Within HSE06, interstitial hydrogen complexed with substitutional fluorine on the oxygen site in ordered Hf0.5Zr0.5O2 in Pc, monoclinic (ordered arrangement of the alloy atoms) is found to have a total spin moment for q = +2 of 0 Bohr magnetons, a total spin moment for q = 0 of 0 Bohr magnetons and a total spin moment for q = -2 of 0 Bohr magnetons. Substitutional arsenic on the indium site in zinc-blende indium monophosphide in F-43m, cubic was studied in HSE06, where its total spin moment for q = +2 equals 0 Bohr magnetons, its total spin moment for q = +1 equals 1 Bohr magnetons and its total spin moment for q = 0 equals 0 Bohr magnetons. Within HSE06, interstitial hydrogen complexed with substitutional silicon on the yttrium site in bixbyite yttrium(III) oxide (remark: Si_Y–H_i(-2) has rearranged away from the named sites) is found to have a total spin moment for q = -2 of 0 Bohr magnetons. Within HSE06, substitutional indium on the hafnium site complexed with substitutional barium on the hafnium site in monoclinic hafnium dioxide in P21/c, monoclinic (remark: the host may rearrange around Ba_Hf–In_Hf(-1)) is found to have a total spin moment for q = -1 of 0 Bohr magnetons. Within HSE06, a silicon-on-nitrogen antisite defect complexed with a silicon-on-nitrogen antisite defect in β-trisilicon tetranitride in P63/m, hexagonal is found to have a total spin moment for q = +2 of 0 Bohr magnetons, a total spin moment for q = 0 of 0 Bohr magnetons and a total spin moment for q = -2 of 0 Bohr magnetons. Within HSE06, interstitial fluorine complexed with substitutional nitrogen on the oxygen site in monoclinic zirconium oxide in P21/c, monoclinic (remark: N_O–F_i(+4) can rearrange into a lower defect; the host may rearrange around N_O–F_i(+4); N_O–F_i can rearrange into a lower defect) is found to have a total spin moment for q = +4 of 0 Bohr magnetons. Within HSE06, Si vacancy in Si2N2O in Cmc21 (remark: v_Si(-3) may not be converged; v_Si can rearrange into a lower defect) is found to have a total spin moment for q = -3 of 1 Bohr magnetons. P on N's site next to Sn on Ga's site in wurtzite GaN in P63mc was studied in HSE06, where its total spin moment for q = +1 equals 0 Bohr magnetons. Substitutional tellurium on the arsenic site complexed with substitutional carbon on the arsenic site in cubic aluminium arsenide was studied in HSE06, where its total spin moment for q = 0 equals 0 Bohr magnetons. Substitutional gallium on the silicon site complexed with substitutional fluorine on the carbon site in 4H-carborundum in P63mc, hexagonal was studied in HSE06, where its total spin moment for q = +2 equals 0 Bohr magnetons and its total spin moment for q = 0 equals 0 Bohr magnetons. An antimony substitutional complexed with an aluminum substitutional in diamond-cubic germanium in Fd-3m, cubic was studied in HSE06, where its total spin moment for q = 0 equals 0 Bohr magnetons. Within HSE06, interstitial hydrogen complexed with a gallium monovacancy in zinc-blende gallium monoarsenide in F-43m, cubic (remark: v_Ga–H_i can rearrange into a lower defect) is found to have a total spin moment for q = -1 of 1 Bohr magnetons and a total spin moment for q = -2 of 0 Bohr magnetons. Within HSE06, an oxygen substitutional complexed with a beryllium substitutional in C (carbon) in Fd-3m, cubic is found to have a total spin moment for q = +1 of 1 Bohr magnetons, a total spin moment for q = 0 of 0 Bohr magnetons, a total spin moment for q = -1 of 1 Bohr magnetons and a total spin moment for q = -2 of 0 Bohr magnetons. Substitutional nitrogen on the oxygen site complexed with substitutional gallium on the aluminum site in sapphire (aluminium oxide) was studied in HSE06, where its total spin moment for q = +3 equals 0 Bohr magnetons, its total spin moment for q = +2 equals 1 Bohr magnetons, its total spin moment for q = 0 equals 1 Bohr magnetons and its total spin moment for q = -1 equals 0 Bohr magnetons. Within HSE06, substitutional sodium on the magnesium site complexed with substitutional sodium on the magnesium site in MgO (magnesium monoxide) in Fm-3m, cubic is found to have a total spin moment for q = 0 of 2 Bohr magnetons, a total spin moment for q = -1 of 1 Bohr magnetons and a total spin moment for q = -2 of 0 Bohr magnetons. Within HSE06, P on Si's site next to a vacancy of Si in HfSiO4 in I41/amd (remark: P_Si–v_Si(+1) can rearrange into a lower defect; P_Si–v_Si can rearrange into a lower defect) is found to have a total spin moment for q = +1 of 2 Bohr magnetons.